HfZrO4 (space group P-1), interstitial Ta, an ordered alloy / DD-RSH-CAM / distance from the Ta atom to its nearest neighbour, O (charge +5): 1.88 Å / distance from the Ta atom to its nearest neighbour, O (charge +4): 1.94 Å / distance from the Ta atom to its nearest neighbour, O (charge +3): 2.01 Å / distance from the Ta atom to its nearest neighbour, O (charge +2): 2.08 Å / distance from the Ta atom to its nearest neighbour, O (charge +1): 2.08 Å